PBEsol predicts that the (110) surface of Mg3ZnO4 (P4/mmm) (8.5 Å film) has a surface energy of 0.9 J/m2. PET-MAD-S 1.6 (machine-learned potential) gives an In-for-Al substitution (In_Al) in wurtzite AlN (P6_3mc, #186) (sublattice concentration 1/18) a substitution energy of 3.6 eV. PW91 gives Ag2S (Cmcm, #63) a calculated widest gap near the Fermi level of 0.961 eV and a calculated gap between filled and empty levels of 0.961 eV. Experimentally, Ag2S (low-temperature monoclinic, P21/c) has a band gap of 1.0 eV (298 K). PBEsol predicts that a neutral missing Ge atom (v_Ge) in GeSi2N4 (Imma, #74) (supercell of 28 atoms) (remark: doubtful: the moment doesn't fit the electron count, so bands are partly filled on this k-mesh) has a net spin moment of the cell of 0.810 μB and a largest spin moment on one atom of 0.157 μB. PET-OMat-S (machine-learned potential) gives NbVN2 (P-6, #174) a volume of 11 Å³/atom. PBE gives the (110) surface of MoC (F-43m) (11.5 Å film) a work function of 4.8 eV. Experiment gives MoC (phase not stated) a work function of 3.8 eV. LDA predicts that AlIn2Ga5As8 (Cm) (remark: doubtful: the gap is so narrow that the bands may be inverted) has a hole mass (harmonic mean over directions) of 0.051 m_e. PBEsol gives a neutral O interstitial defect (O_i) in wurtzite CuH (Cu-rich case, periodic cell with 48 atoms) a formation energy of -1.1 eV. PBEsol gives the (11-20) surface of Sr2PtAgAs2 (P-6m2) (4.3 Å film) a surface energy of 0.9 J/m2. PBE+D3(BJ) predicts that a neutral missing O atom (v_O) (next to 3 W) in WNbO4 (P-6m2, #187) (supercell of 24 atoms) (remark: doubtful) has a density of states within about 0.4 eV of the Fermi level of 0.346 states/eV per atom. PBE+U+D3(BJ) gives ordered Hf0.5Ti0.5O2 (I4_1md, #109) a volume of 12 Å³/atom. PBE gives AlInBPAs2 (C222_1, #20) an electron effective mass of 0.13 m_e. PBE predicts that the (001) face of osbornite (TiN) (6.4-Å-thick slab) has a work function of 2.9 eV. Experiment gives TiN (Fm-3m) a work function of 3.74 eV. PBEsol predicts that a neutral missing Se atom (v_Se) in ordered ZnS0.5Se0.5 (P-4m2, #115) (32-atom supercell at -1% equibiaxial strain parallel to (001), pure elements as reservoirs) (remark: doubtful: it includes the strain energy of another functional's geometry) has a formation energy of 3.6 eV. CHGNet 0.3.0 (machine-learned potential) predicts that a sheet of ordered GeSb2Se0.5S0.5Te3 has an energy of mixing from GeSb2SeTe3 and GeSb2STe3 as such sheets of 1.053 meV/atom. PBE gives ordered Ga0.5Al0.5As0.5Sb0.5 (Cm, #8) a lowest optical phonon at the zone centre (negative if imaginary) of 43.41 cm⁻¹. r2SCAN gives a sheet of SnBiSbTe4 (C2/m, #12) (1-layer-thick film) an electron effective mass of 0.13 m_e. PBEsol gives the (100) face of β-Ga2O3 (C2/m, #12) (11.9-Å-thick slab) a calculated smallest direct gap of 2.218 eV. Experiment gives bulk Ga2O3 (β, C2/m) a smallest direct gap of 4.9 eV (ARPES). HSE06 gives a Cr-for-W substitution (Cr_W) in a sheet of ordered Mo0.5W0.5Se2 (12.5% Cr doping) (remark: doubtful) a calculated widest gap near the Fermi level of 1.790 eV and a calculated gap between filled and empty levels of 1.790 eV. PBEsol predicts that the (0001) surface of Pt2Si3 (P63/mmc) (6.1 Å film) (remark: doubtful) has a density of states within about 0.2 eV of the Fermi level of 0.359 states/eV per atom. PBE predicts that the (100) face of HfWO4 (P2_1, #4) (9.8-Å-thick slab) has an electron affinity of 4.1 eV. r2SCAN gives a Zr-for-Hf substitution (Zr_Hf) (next to 2 C and 4 N) in Hf4CN3 (Cmmm, #65) (12.5% Zr doping) a lattice constant a of 6.442 Å, a lattice constant b of 9.107 Å, a lattice constant c of 3.218 Å, a mean distance from the doped site to its 6 nearest neighbours of 2.301 Å and a change in volume per atom of 0.645 %. PBEsol+D3 predicts that an Au-for-Zn substitution (Au_Zn) in ordered Hg0.5Zn0.5Te (R3m, #160) (sublattice concentration 1/7) (remark: doubtful: it includes the strain energy of another functional's geometry) has a substitution energy of 1.1 eV. PBE+D3(BJ) predicts that a sheet of ordered MoSe0.5Te1.5 (Pm, #6) (2 monolayers) has a density of states within about 0.2 eV of the Fermi level of 0.332 states/eV per atom.